Within ωB97M-V/SMD//B3LYP-D4 with no outer waters, the aqueous [WF(OH)₄(H₂O)]⁻ ion (octahedral, spin multiplicity 3) is found to have a W charge in Knizia's intrinsic atomic orbital scheme of 1.74 e, an IAO partial charge on coordinated F of -0.71 e, a mean IAO charge of the hydroxo ligands of -0.54 e, an OH2 ligand group charge from intrinsic atomic orbital analysis of 0.14 e, a most positive H atomic charge (IAO) of 0.431 e and an integrated spin density on W of 1.83.